formula & space group & theory & result \\
\hline
RhSi & Pnma & r²SCAN & fraction of the positive contribution to thermal expansion canceled by modes with negative Grüneisen parameters at 300 K (r2SCAN) 0.00 %; α_V/3 at 300 K (r2SCAN, full QHA) 9.2 ppm/K; E·⟨α_L⟩² (⟨α_L⟩ from r2SCAN at T = 300 K) 20.6 J/(m³ K²) \\
LaMg2P2 & P-3m1 & r²SCAN & fraction of the positive contribution to thermal expansion canceled by modes with negative Grüneisen parameters at 300 K (r2SCAN) 0.00 %; α_V/3 at 300 K (r2SCAN, full QHA) 11.8 ppm/K; (∂T/∂P)_S at 300 K (r2SCAN) 5.94 K/GPa \\